Within r2SCAN, a defect pair of a substitutional boron impurity at the gallium site and a gallium vacancy in wurtzite GaN (space group P63mc) (charge -2, C1 symmetry, local vibrational mode: the highest of 5 found about its light atoms) (remark: the defect has a further local mode, which wasn't calculated) is found to have a change in harmonic wavenumber when the defect's boron-11 atom is replaced by boron-10 of 20.7 cm-1 and a change in harmonic vibrational frequency upon ¹⁵N labeling of one ¹⁴N located 1.59 Å from the B of the defect of -4.5 cm-1.